First-principles data

DFT (r2SCAN) run on amorphous InGaZnO4 (cooled at 270 K/ps), In atom (bonded to 4 O; 3.65 Å from the defect) at an O vacancy (charge 0; the missing O was bonded to 1 In, 2 Ga and 1 Zn; nearest metals In at 1.2 Å, Ga at 1.7 Å, Ga at 2.3 Å, Zn at 2.6 Å and In at 3.6 Å) (remark: not checked against measurements; a learned potential made the glass; with the core hole its sign may differ) finished: initial-state ΔBE(In 1s) vs. the In mean in the defect-free film = 0.57 eV, ΔEB(In 1s, initial state) with respect to the same site in the defect-free cell = 0.06 eV